DFT results

Q: What does PBEsol on HSE06 geometries give for a V$_{Zn}$ center in InGaZnO$_4$ (IGZO) (#10) (Ga and Zn ordered in rows, charge -1, spin 1/2, about Cs symmetry, nucleus: In with 6 O at 2.13 to 2.21 Å, 2.2 Å from the atom with the most spin) (remark: this charge is never the stable one; the isotropic part lacks core polarization)?
A: The A$_{iso}$(¹¹⁵In) is -116 MHz and the axial component of the ¹¹⁵In hyperfine tensor, (A∥ − a$_{iso}$)/2 is -0.63 MHz.